Mg on Hf's site next to Ta on Hf's site in HfO2 in Pca21 (in its lowest form at each charge) was studied in DFT-r2SCAN (remark: the supercell may bias an open shell's anisotropy; not checked against measurements), where its slope of defect formation energy vs. (001) biaxial tensile strain, charge state -2, Fermi level at VBM equals 4 meV/% and its strain derivative of the defect formation energy under uniaxial tension along [100], charge state -2, Fermi level at the VBM equals 47 meV/%.